Formula	Space group	Theory	n-type Fermi surface complexity factor Nv*K* from HSE06	Minimum eigenvalue of the electron effective mass tensor at the HSE06 level [m_e]	me* (HSE06, heaviest direction) [m_e]	Minimum vertical separation between the two lowest conduction bands near the CBM (HSE06) [eV]	Assured Nv*K* for electrons (HSE06)	Assured conduction-band density of states effective mass at the HSE06 level [m_e]
O3 Te1	#163	HSE06	1	0.30	0.35	2.63	1	0.33
Bi1 In1 Mg1 O6 Zn1	#33	HSE06	1	0.27	0.29	1.63	1	0.27
In2 P4 Sn1 Zn1	#121	HSE06	0.9	0.10	0.11	0.67	0.9	0.10